formula & space group & system & theory & remark & result \\
\hline
rhombohedral radium aluminum indium bromide (RaAlInBr$_6$) & R3, #146 & - & HSE06+D3(BJ) & - & mean electron effective mass 1.05 m_e \\
tetragonal tin cadmium mercury selenide (SnCd$_2$Hg$_2$Se$_5$) & I$\bar{4}$m2, #119 & - & r²SCAN & - & density 6.134 g/cm³; mean distance to the nearest neighbour 2.692 Å; lattice constant a 4.403 Å; lattice constant c 31.83 Å; mean distance from the Sn site to its 4 nearest neighbours 2.902 Å \\
orthorhombic Ca-Pd-Ni-Zn compound Ca$_2$PdNiZn & Imm2, #44 & at 20 GPa & PET-MAD-S 1.6 (machine-learned potential) & - & volume 16.3 Å³/atom \\
rhombohedral calcium copper phosphide (CaCu$_4$P$_2$) & R$\bar{3}$m, #166 & +1% biaxial strain in the (0001) plane, other dimensions held & r²SCAN+D3(BJ)-ATM & - & density of states within about 0.2 eV of the Fermi level 0.174 states/eV per atom; energy relative to the unstrained cell 2.696 meV/atom; mean in-plane stress, positive in tension 2.835 GPa \\
cubic Pd-Zn compound Pd$_3$Zn & Pm$\bar{3}$m, #221 & - & HSE & without LO-TO splitting & highest zone-center phonon frequency 218 cm-1 \\
orthorhombic In$_3$Al$_2$As$_4$Sb & Imm2, #44 & - & GGA-PBEsol & - & formation energy -0.22 eV/atom \\
hexagonal titanium zinc nitride (Ti$_2$ZnN) & P6$_3$/mmc, #194 & +2.4% uniaxial strain along [1-100] & r²SCAN+rVV10 & - & density of states within about 0.2 eV of the Fermi level 0.456 states/eV per atom; energy relative to the unstrained cell 6.218 meV/atom; uniaxial stress, positive in tension 6.646 GPa \\
tetragonal ordered InP$_{0.2}$Sb$_{0.8}$ & I$\bar{4}$, #82 & - & optPBE-vdW & - & volume 34.6 Å³/atom \\
KSrPdAg & Amm2 & - & r²SCAN & - & volume 30.2 Å³/atom \\
trigonal Mo$_4$S$_3$SeTe$_4$ & P3m1, #156 & - & rVV10 & - & elastic constant C44 12.98 GPa; Poisson's ratio (Hill average) 0.236 \\
tetragonal ordered ZnSe$_{0.5}$Te$_{0.5}$ & P4/mmm, #123 & - & vdW-DF2 & without LO-TO splitting & highest zone-center phonon frequency 139 cm-1 \\
monoclinic magnesium zirconium oxide (Mg$_2$ZrO$_4$) & C2/m, #12 & - & RS-DDH & - & calculated smallest direct gap 6.631 eV \\
tetragonal La-Co-In compound LaCoIn$_5$ & P4/mmm, #123 & - & r²SCAN & without LO-TO splitting & highest zone-center phonon frequency 181 cm-1 \\
orthorhombic B$_4$PAsSb$_2$ & Pmm2, #25 & at 6 GPa & GGA-PBEsol & - & lowest optical phonon at the zone centre (negative if imaginary) 107.0 cm⁻¹; mean lattice thermal conductivity at 300 K 164.6 W/(m K); mean lattice thermal conductivity at 300 K with a single isotope of each element 193.8 W/(m K) \\
PtPdSe4 & C2/m & +0.75% biaxial strain in the (100) plane & PBEsol+DMFT & - & largest lasting moment of a d shell in the paramagnet 0.041 μB; largest instantaneous moment of a d shell 0.951 μB; mass enhancement of the quasiparticles 1.029 \\
ZrTiZn2Cu2In2 & P-4m2 & - & GGA-PBEsol & - & elastic constant C33 151.0 GPa; elastic constant C44 60.07 GPa; Poisson's ratio (Hill average) 0.340; longitudinal speed of sound in a polycrystal 4.633 km/s; transverse speed of sound in a polycrystal 2.280 km/s; elastic Debye temperature 302.1 K \\
trigonal Ba-Sr-Pd-Zn compound BaSrPd$_2$Zn$_2$ & P$\bar{3}$m1, #164 & - & HSE & - & formation energy -0.61 eV/atom \\
Pt5Se6Te4 & P3m1 & at 0.5 GPa & r²SCAN+D3(BJ) & - & change in volume -1.008 % \\
rhombohedral lead manganese fluoride (PbMnF$_6$) & R$\bar{3}$m, #166 & - & r²SCAN+rVV10 & - & largest spin moment on one atom 2.560 μB \\
rhombohedral zinc hafnium arsenide (ZnHfAs$_2$) & R$\bar{3}$m, #166 & - & GGA-PBEsol & - & lowest optical phonon at the zone centre (negative if imaginary) 67.60 cm⁻¹ \\
LaRhAu2 & I4/mmm & - & HSE & - & formation energy -0.68 eV/atom \\
HfPS & P4/nmm & - & optB86b-vdW & - & elastic constant C33 206.0 GPa; elastic constant C44 69.78 GPa; Poisson's ratio (Hill average) 0.309; longitudinal speed of sound in a polycrystal 5.058 km/s; transverse speed of sound in a polycrystal 2.658 km/s; elastic Debye temperature 347.9 K \\
triclinic Ba$_4$Bi$_3$SbO$_{10}$ & P1, #1 & - & HSE & - & hole mass (harmonic mean over directions) 1.588 m_e; shear modulus (Hill average) 22.97 GPa; Young's modulus (Hill average) 58.20 GPa; highest zone-centre vibration of the computed cell 659.1 cm⁻¹; energy of mixing from Ba2Bi2O5 and Ba2Sb2O5 in the P21/c structure -6.577 meV/atom; Poisson's ratio (Hill average) 0.267 \\
orthorhombic Ag$_2$ZnSiS$_4$ & Pmn2$_1$, #31 & +2% biaxial strain in the (001) plane, other dimensions held & GGA-PBEsol & doubtful & mean electronic relative permittivity 6.727; long-wavelength refractive index (mean over directions) 2.594 \\
orthorhombic Mn$_2$GeSe$_4$ & Cmmm, #65 & - & GGA-PBEsol & not the ground state & net magnetic moment 0.00 μB/atom \\
rhombohedral magnesium cadmium zinc sulfide (MgCdZn$_5$S$_7$) & R3m, #160 & - & SCAN+rVV10 & - & mean electron effective mass 0.20 m_e \\
orthorhombic lithium thallium chloride (LiTlCl$_2$) & Cmcm, #63 & - & DD-r²SCANH & - & calculated band gap 5.42 eV \\
rhombohedral ordered Mg$_{0.8}$Zn$_{0.2}$Se & R3m, #160 & -1.5% uniaxial strain along [1-100] & r²SCAN & - & volume 25.4 Å³/atom \\
tetragonal barium tungsten selenide (BaWSe$_4$) & I4$_1$/amd, #141 & +2% biaxial strain in the (001) plane & r²SCAN & - & energy relative to the unstrained cell 3.237 meV/atom; mean in-plane stress, positive in tension 0.659 GPa \\
cubic Mn-Co-Al compound Mn$_2$CoAl & F$\bar{4}$3m, #216 & +1% uniaxial strain along [001], other dimensions held & WC & - & largest spin moment on one atom 3.386 μB \\
trigonal TiAs$_2$O$_6$H$_2$ & P$\bar{3}$, #147 & on the lattice of TiAs2O6F2 & HSE06+D3(BJ) & without LO-TO splitting & highest zone-center phonon frequency 2292 cm-1 \\
cubic Mo-Ru compound Mo$_3$Ru & Pm$\bar{3}$n, #223 & - & r²SCAN & - & volume 15.2 Å³/atom \\